Task: estimate the DFT-HSE06 result for Rb₂TiCl₄Br₂ (I4/mmm, no. 139).
Answer: lattice parameter a 7.320 Å and lattice parameter c 10.43 Å